Calculated properties

barium copper fluoride Ba2CuF6 in Cmce by r2SCAN+U (remark: the magnetic order is undecided) -> highest magnetic moment on any atom 0.79 μ_B, magnetization 0.09 T, lowest energy among non-FM spin configurations, referenced to FM 0.0 meV per magnetic atom